Calculations on orthorhombic Cs2Pb2O3 (Pnma) with DD-RSH-CAM yield a computed DD-RSH-CAM band gap of 4.61 eV.